Calculated properties

Crystal & Symmetry & Case & Theory & Remark & Result \\
\hline
Ti₂HfGa₅ & I4mm & in the unit cell of Sc₂HfGa₅ & PBEsol+DMFT & - & largest local d moment surviving at long times in the paramagnet 0.231 μ_B; largest unscreened (instantaneous) d-shell local moment 1.659 μ_B; effective mass enhancement 1.168 \\
Fe₂CoPd & Cmmm & - & PBEsol+DMFT & - & largest local d moment surviving at long times in the paramagnet 2.323 μ_B; largest unscreened (instantaneous) d-shell local moment 2.645 μ_B \\
Mn2Co3Tl & Cmmm & - & PBEsol+DMFT & - & largest local d moment surviving at long times in the paramagnet 3.587 μ_B; largest unscreened (instantaneous) d-shell local moment 3.738 μ_B \\
Hf₃FeCo₂Pt₆ & C2/m & - & PBEsol+DMFT & - & largest local d moment surviving at long times in the paramagnet 2.142 μ_B; largest unscreened (instantaneous) d-shell local moment 2.457 μ_B \\
PtNi₂Al & I-4m2 & - & PBEsol+DMFT & - & largest local d moment surviving at long times in the paramagnet 0.287 μ_B; largest unscreened (instantaneous) d-shell local moment 1.019 μ_B; effective mass enhancement 1.752 \\
YCo₂P₂ & I4/mmm & (100)-plane biaxial strain: -0.8% & PBEsol+DMFT & - & largest local d moment surviving at long times in the paramagnet 0.359 μ_B; largest unscreened (instantaneous) d-shell local moment 1.378 μ_B; effective mass enhancement 1.664 \\
CaMnSe2O8 & C2/m & - & PBEsol+DMFT & - & largest local d moment surviving at long times in the paramagnet 4.852 μ_B; largest unscreened (instantaneous) d-shell local moment 4.867 μ_B \\
K₂TiH₅ & P4/mmm & - & PBEsol+DMFT & - & largest local d moment surviving at long times in the paramagnet 0.844 μ_B; largest unscreened (instantaneous) d-shell local moment 1.508 μ_B; effective mass enhancement 2.886 \\
HfRuIrAl & F-43m & - & PBEsol+DMFT & - & largest local d moment surviving at long times in the paramagnet 0.017 μ_B; largest unscreened (instantaneous) d-shell local moment 1.405 μ_B \\
ScSbNi2O6 & R3 & - & PBEsol+DMFT & not the ground state & largest local d moment surviving at long times in the paramagnet 1.885 μ_B; largest unscreened (instantaneous) d-shell local moment 1.920 μ_B \\
Y₃Ni₂Ag & P4/mmm & - & PBEsol+DMFT & - & largest local d moment surviving at long times in the paramagnet 0.068 μ_B; largest unscreened (instantaneous) d-shell local moment 1.015 μ_B; effective mass enhancement 1.136 \\
Ta₃Cr₂ & I4/mmm & - & PBEsol+DMFT & - & largest local d moment surviving at long times in the paramagnet 0.337 μ_B; largest unscreened (instantaneous) d-shell local moment 1.892 μ_B; effective mass enhancement 1.217 \\